β-Ga₂O₃, (Hᵢ–Vac_Ga) defect complex, on the Ga site with 4 O neighbours at a mean 1.84 Å, net spin 2 μB at charge +2 and 1 μB at charge +1 by DD-r2SCAN (remark: the same atoms are lower as another defect; one vibration describes it poorly; such values missed their lab check) → Huang–Rhys S of the final charge state +2 after a vertical transition at the geometry of charge state +1 62, effective mode energy in charge state +2, one-dimensional +2/+1 configuration coordinate 23 meV, Huang–Rhys S of the final charge state +1 after a vertical transition at the geometry of charge state +2 81, effective mode energy in charge state +1, one-dimensional +2/+1 configuration coordinate 31 meV, PL band width W(0 K) for electron capture by the +2 state 0.51 eV
alpha-quartz SiO₂, (Vac_O–C_Si) defect complex, net spin 1 μB at charge +1 and 0 μB at charge 0, in a metastable form at charge +1 by HISS (remark: one charge is never the lowest (negative U); one vibration describes it poorly; such values missed their lab check) → Huang–Rhys S of the final charge state +1 after a vertical transition at the geometry of charge state 0 160, effective mode energy in charge state +1, one-dimensional +1/0 configuration coordinate 21 meV, Huang–Rhys S of the final charge state 0 after a vertical transition at the geometry of charge state +1 87, effective mode energy in charge state 0, one-dimensional +1/0 configuration coordinate 36 meV, PL band width W(0 K) for electron capture by the +1 state 0.50 eV
wurtzite GaN (space group P63mc), As on N's site next to interstitial N, net spin 0 μB at charge +3 and 1 μB at charge +2 by DD-r2SCAN (remark: it has rearranged away from the named sites; one charge is never the lowest (negative U); one vibration describes it poorly; such values missed their lab check) → Huang–Rhys S of the final charge state +3 after a vertical transition at the geometry of charge state +2 57, effective mode energy in charge state +3, one-dimensional +3/+2 configuration coordinate 27 meV, effective mode energy in charge state +2, one-dimensional +3/+2 configuration coordinate 16 meV
α-Al₂O₃ (space group No. 167), N_O, net spin 0 μB at charge +1 and 1 μB at charge 0 by HISS (remark: the spin is unsure; a lower electronic state was found; one vibration describes it poorly; such values missed their lab check) → Huang–Rhys S of the final charge state +1 after a vertical transition at the geometry of charge state 0 28, effective mode energy in charge state +1, one-dimensional +1/0 configuration coordinate 76 meV, Huang–Rhys S of the final charge state 0 after a vertical transition at the geometry of charge state +1 100, effective mode energy in charge state 0, one-dimensional +1/0 configuration coordinate 55 meV, PL band width W(0 K) for electron capture by the +1 state 1.34 eV